Computed values

r2SCAN with HSE06 band edges run on baddeleyite-type NbON, C replacing O, equilibrated with the crystal's decomposition phases finished: defect formation energy at the valence band maximum (q = +4) = -2.92 eV, defect formation energy at the valence band maximum (q = +3) = -0.91 eV, defect formation energy at the valence band maximum (q = +1) = 2.20 eV, defect formation energy at the valence band maximum (q = 0) = 4.90 eV, defect formation energy at the valence band maximum (q = -1) = 6.46 eV, defect formation energy at the valence band maximum (q = -2) = 8.18 eV
r2SCAN with HSE06 band edges run on Ca₂PtSnO₆ [P2₁/c], Pt antisite on the Ca site, in the growth environment that most promotes this defect (remark: further charges may be stable) finished: defect formation energy at the valence band maximum (q = +2) = 0.10 eV
r2SCAN with HSE06 band edges run on Rh2O3(II)-type In₂O₃, S replacing O, Wyckoff position 8d at (0.15, 0.39, 0.4), chemical potential limit that minimizes the defect formation energy (remark: further charges may be stable) finished: defect formation energy at the valence band maximum (q = +1) = 0.39 eV
r2SCAN with HSE06 band edges run on double perovskite NaCa₂IO₆, O self-interstitial, equilibrated with the crystal's decomposition phases finished: defect formation energy at the valence band maximum (q = +2) = 0.56 eV, defect formation energy at the valence band maximum (q = +1) = 1.05 eV
r2SCAN with HSE06 band edges run on K2UO4 [I4/mmm], Nb on U's site, in the growth that favours it most finished: defect formation energy at the valence band maximum (q = 0) = 1.54 eV, defect formation energy at the valence band maximum (q = -1) = 2.94 eV
r2SCAN with HSE06 band edges run on RbYO₂ [R3̄m], C replacing O, in the growth environment that most promotes this defect (remark: further charges may be stable) finished: defect formation energy at the valence band maximum (q = +3) = -1.12 eV
r2SCAN with HSE06 band edges run on Sr₂O(CN₂) [R3̄m], Mn replacing Sr, in the growth environment that most promotes this defect finished: defect formation energy at the valence band maximum (q = +2) = -1.07 eV, defect formation energy at the valence band maximum (q = +1) = -0.23 eV, defect formation energy at the valence band maximum (q = 0) = 1.45 eV
r2SCAN with HSE06 band edges run on Y4Ti3GeO14 [R-3m], Ti vacancy, in the growth that favours it most finished: defect formation energy at the valence band maximum (q = +4) = 1.04 eV
r2SCAN with HSE06 band edges run on orthorhombic LaYO₃ [Pnma], Mg replacing Y, in the growth environment that most promotes this defect finished: defect formation energy at the valence band maximum (q = +1) = 1.00 eV, defect formation energy at the valence band maximum (q = -1) = 2.78 eV
r2SCAN with HSE06 band edges run on MgGaF₅ [C222₁], Mg antisite on the Ga site, in the growth environment that most promotes this defect (remark: further charges may be stable) finished: defect formation energy at the valence band maximum (q = 0) = 0.75 eV
r2SCAN with HSE06 band edges run on K₂LiGaF₆ [Fm3̄m], Ga self-interstitial, in the growth environment that most promotes this defect (remark: further charges may be stable) finished: defect formation energy at the valence band maximum (q = +1) = -0.99 eV, defect formation energy at the valence band maximum (q = 0) = 6.00 eV, defect formation energy at the valence band maximum (q = -1) = 12.83 eV
r2SCAN with HSE06 band edges run on AgCuAl2S4 [I-42m], Mn on Cu's site, in the growth that favours it most finished: defect formation energy at the valence band maximum (q = +1) = -0.68 eV
r2SCAN with HSE06 band edges run on BaZn3Sn4O12 [Im-3], Cr on Sn's site, in the growth that favours it most finished: defect formation energy at the valence band maximum (q = +1) = -0.12 eV, defect formation energy at the valence band maximum (q = 0) = 1.30 eV
r2SCAN with HSE06 band edges run on ordered Hf₀.₇₅Zr₀.₂₅O₂ [I4̄2m], Nb replacing Hf, 2a site at x = 0, y = 0, z = 0, growth conditions giving the lowest defect formation energy finished: defect formation energy at the valence band maximum (q = +1) = -3.83 eV, defect formation energy at the valence band maximum (q = 0) = 0.40 eV, defect formation energy at the valence band maximum (q = -1) = 5.01 eV
r2SCAN with HSE06 band edges run on baddeleyite-type TiO2 [P21/c], S on O's site, site 4e at 0.05 0.74 0.54, in the growth that favours it most (remark: further charges may be stable) finished: defect formation energy at the valence band maximum (q = +1) = 1.42 eV
r2SCAN with HSE06 band edges run on Sr₂GaNbO₆ [I4/m], Pr replacing Sr, in the growth environment that most promotes this defect (remark: further charges may be stable) finished: defect formation energy at the valence band maximum (q = 0) = 1.03 eV
r2SCAN with HSE06 band edges run on spinel Mg₂GeO₄, Ge self-interstitial, in the growth environment that most promotes this defect (remark: further charges may be stable) finished: defect formation energy at the valence band maximum (q = +3) = -2.39 eV, defect formation energy at the valence band maximum (q = +2) = -0.77 eV
r2SCAN+rVV10 with HSE06 band edges run on ordered Mg₀.₅Cd₀.₅Te [P4̄m2], Mn replacing Mg, in the growth environment that most promotes this defect (remark: further charges may be stable) finished: defect formation energy at the valence band maximum (q = +2) = 0.40 eV, defect formation energy at the valence band maximum (q = +1) = 0.16 eV, defect formation energy at the valence band maximum (q = 0) = 0.09 eV
r2SCAN+rVV10 with HSE06 band edges run on ordered Sr₀.₂₅Ca₀.₇₅Te [Cmmm], Sr self-interstitial, in the growth environment that most promotes this defect (remark: further charges may be stable) finished: defect formation energy at the valence band maximum (q = +2) = -0.69 eV, defect formation energy at the valence band maximum (q = +1) = 1.46 eV, defect formation energy at the valence band maximum (q = 0) = 3.73 eV
r2SCAN with HSE06 band edges run on Bi2MgO4 [C2/m], Sn on Bi's site, in the growth that favours it most finished: defect formation energy at the valence band maximum (q = +1) = -0.48 eV
r2SCAN with HSE06 band edges run on Ca₄SiN₄ [P2₁/c], S replacing N, 4e position (0.4, 0.53, 0.6), grown under conditions most conducive to this defect (remark: further charges may be stable) finished: defect formation energy at the valence band maximum (q = +1) = -0.20 eV
r2SCAN+rVV10 with HSE06 band edges run on rock-salt SrS [Fm-3m], N on S's site, in the growth that favours it most finished: defect formation energy at the valence band maximum (q = +3) = -0.19 eV
r2SCAN with HSE06 band edges run on Mg8B5N10I [Imma], N on B's site, site 8h at 0 0.04 0.65, in the growth that favours it most (remark: further charges may be stable) finished: defect formation energy at the valence band maximum (q = +2) = 0.07 eV
r2SCAN with HSE06 band edges run on monoclinic Sr₂ScSbO₆, Mg replacing Sc, in the growth environment that most promotes this defect finished: defect formation energy at the valence band maximum (q = 0) = 0.93 eV
r2SCAN with HSE06 band edges run on Ba₂Y(CO₃)₂F₃ [Pbcn], Ba antisite on the Y site, in the growth environment that most promotes this defect (remark: further charges may be stable) finished: defect formation energy at the valence band maximum (q = 0) = 1.41 eV, defect formation energy at the valence band maximum (q = -1) = 3.16 eV
r2SCAN with HSE06 band edges run on Ti₃O₃N₂ [Cmcm], O antisite on the N site, equilibrated with the crystal's decomposition phases (remark: further charges may be stable) finished: defect formation energy at the valence band maximum (q = +1) = -2.17 eV, defect formation energy at the valence band maximum (q = 0) = 0.55 eV
r2SCAN with HSE06 band edges run on ordered Ga₁.₅Al₀.₅O₃ [R3̄], Cl replacing O, Wyckoff site 18f, x = 0.01, y = 0.7, z = 0.12, optimal growth conditions for forming this defect finished: defect formation energy at the valence band maximum (q = +1) = -0.62 eV
r2SCAN with HSE06 band edges run on CeHf3O8 [P-1], interstitial O, in the growth that favours it most finished: defect formation energy at the valence band maximum (q = +2) = 0.82 eV, defect formation energy at the valence band maximum (q = +1) = 1.51 eV
r2SCAN with HSE06 band edges run on tausonite (SrTiO₃), Fe replacing Sr, in the growth environment that most promotes this defect (remark: The perfect crystal gains by a distortion that a defect or a carrier set off in another calculation, so it is probably unstable at 0 K, and these numbers are for the undistorted form) finished: defect formation energy at the valence band maximum (q = +2) = -2.27 eV, defect formation energy at the valence band maximum (q = +1) = -0.94 eV
r2SCAN with HSE06 band edges run on stibiocolumbite (NbSbO₄), Cl replacing O, 4a site at x = 0.08, y = 0.7, z = 0.44, growth conditions giving the lowest defect formation energy (remark: further charges may be stable) finished: defect formation energy at the valence band maximum (q = +1) = -1.00 eV
r2SCAN with HSE06 band edges run on BaBi2O6 [P-31m], La on Ba's site, in equilibrium with the phases into which the crystal would decompose (remark: further charges may be stable) finished: defect formation energy at the valence band maximum (q = +1) = -1.47 eV
r2SCAN with HSE06 band edges run on BaTiO₃ [C222₁], C replacing O, Wyckoff 8c, x = 0.0, y = 0.16, z = 0.92, in the chemical potential limit that most favors the defect finished: defect formation energy at the valence band maximum (q = +4) = -6.55 eV, defect formation energy at the valence band maximum (q = +3) = -3.82 eV